{"formula": "alpha-alumina", "case": "yttrium-carbon pair (Y_Al–C_Al), charge +1, C1 symmetry, local vibrational mode: the 2nd highest of 3", "xc": "r²SCAN", "remark": "its lab check passed, but had no case like this", "mode frequency (harmonic) [cm-1]": 1409, "harmonic wavenumber ν̃ with the defect's carbon-12 atom replaced by carbon-13 [cm-1]": 1368}
{"formula": "monoclinic hafnium oxide", "case": "nitrogen-silicon pair (N_i–Si_Hf), charge +3, C1 symmetry, local vibrational mode: the highest of 4", "xc": "r²SCAN", "remark": "its lab check passed, but had no case like this", "mode frequency (harmonic) [cm-1]": 1138, "harmonic vibrational frequency with the defect's ¹⁴N replaced by ¹⁵N [cm-1]": 1110, "harmonic wavenumber for ²⁸Si → ³⁰Si isotopic substitution at the Si atom of the defect [cm-1]": 1137}
{"formula": "bare silicon (001) surface with a 2×1 reconstruction", "case": "gain peak (mostly the Ge-H stretch of GeH bonded to three Si) in the infrared difference spectrum (after less before, reacting groups only, field normal to the surface, 20 cm-1 line width) of the step AsH3(g) → AsH2* + H* (at neighbouring atoms of two dimers in one row (bare Ge and bare Ge)), slab model with a cell area of 2.4 nm²", "xc": "r²SCAN+rVV10", "remark": "the product may have lower forms", "harmonic normal-mode frequency [cm-1]": 2090}
{"formula": "monoclinic IGZO (InGaZnO4)", "sg": "P2/m, no. 10", "case": "nitrogen-nitrogen pair (N_O–N_O), Ga and Zn ordered in rows, charge -1, C1 symmetry, local vibrational mode: the highest of 2", "xc": "RPBE at r²SCAN's lattice", "remark": "its lab check passed, but had no case like this", "mode frequency (harmonic) [cm-1]": 725}
{"formula": "a-SiO2 (4.1 OH/nm²)", "case": "band of the Si-O stretch of OH bonded to Si (mixed with the motion of the slab's own bonds; the lower in wavenumber of 2 such; 2 modes per cell) at the reacting site before the step O-H* + O-HfCl3* → (O)2HfCl2* + HCl (earlier: HfCl4 binds at O-H and loses Cl as HCl), slab model with a cell area of 1.5 nm²", "xc": "r²SCAN+rVV10", "remark": "such values missed their lab check in r2SCAN+rVV10; one small patch, and a learned potential made the glass", "intensity-weighted band center in the harmonic approximation [cm-1]": 975, "harmonic wavenumber ν̃ of the deuterated analogue (D instead of H) [cm-1]": 958}
{"formula": "Ge(100)-(2×1), with one OH and one H on each dimer, and every OH on the same side of the row", "case": "band of the N-C stretch of CH3 bonded to N (mixed with the C-C stretch of CH3 bonded to C; skeletal bend at Hf bonded to three N and O; the lower in wavenumber of 2 such; one mode per cell) at the reacting site after the step O-H* + Hf(NEtMe)4 → O-Hf(NEtMe)3* + HNEtMe, 1.3 nm² cell", "xc": "rev-vdW-DF2", "remark": "the product may have lower forms", "harmonic normal-mode frequency [cm-1]": 1007}
{"formula": "4H-silicon carbide", "case": "oxygen-beryllium pair (O_i–Be_Si), 4H polytype, charge -2, Cs symmetry, local vibrational mode: the highest of 5, mainly a stretch of C-O", "xc": "HSE06 at r²SCAN's lattice", "mode frequency (harmonic) [cm-1]": 1227}
{"formula": "wurtzite GaN", "sg": "P63mc", "case": "Si on Ga's site next to interstitial H, charge 0, Cs symmetry, local vibrational mode: the 4th highest of 11", "xc": "r²SCAN", "remark": "may lie within the host's longitudinal optical band", "mode frequency (harmonic) [cm-1]": 764, "harmonic wavenumber for ²⁸Si → ³⁰Si isotopic substitution at the Si atom of the defect [cm-1]": 759, "harmonic wavenumber after ¹⁴N → ¹⁵N isotope substitution at an N site 1.82 Å from the defect Si atom [cm-1]": 758}
{"formula": "anatase titanium dioxide", "sg": "I4_1/amd, no. 141", "case": "hydrogen-hydrogen pair (H_i–H_i), charge +2, C2h symmetry, local vibrational mode: the 2nd highest of 4, shared by the defect's H and H", "xc": "r²SCAN", "mode frequency (harmonic) [cm-1]": 3571, "harmonic wavenumber with deuterium substituted for both of the defect's hydrogen atoms [cm-1]": 2597, "harmonic frequency ω with an O atom 0.98 Å away from the defect's H labeled as ¹⁸O instead of ¹⁶O [cm-1]": 3561}
{"formula": "β-Si3N4(0001) surface terminated with 6.0 NH2 and 6.0 NH per nm²", "case": "band of the antisymmetric Mo-F stretch of F bonded to Mo (mixed with the motion of the slab's own bonds; the higher in wavenumber of 2 such; 2 modes per cell) at the reacting site after the step N-MoF5* + NH3 → N-MoF4(NH2)* + HF (earlier: MoF6 binds at N-H and loses F as HF; one surface proton had also moved), slab model with a cell area of 1.5 nm²", "xc": "r²SCAN+rVV10", "remark": "such values missed their lab check in r2SCAN+rVV10; the product may have lower forms; less sure, as it couples to atoms that were held", "intensity-weighted band center in the harmonic approximation [cm-1]": 549}
{"formula": "clean Si0.25Ge0.75(001)-2×1", "case": "band of the antisymmetric deformation of GeH3 bonded to Si (2 modes per cell) at the reacting site after the step GeH4(g) → GeH3* + H* (at the two atoms of one dimer (bare Si and bare Si)), slab model with a cell area of 2.5 nm²", "xc": "rev-vdW-DF2", "remark": "the product may have lower forms", "intensity-weighted band center in the harmonic approximation [cm-1]": 845}
{"formula": "gaseous AlH2⁻", "case": "singlet, anion of: aluminium dihydride", "xc": "ωB97X-D3(BJ)", "harmonic wave number ν̃ of vibration 1 of 3 in order of increasing energy [cm-1]": 823, "harmonic wave number ν̃ of vibration 2 of 3 in order of increasing energy [cm-1]": 1475, "harmonic wave number ν̃ of vibration 3 of 3 in order of increasing energy [cm-1]": 1482}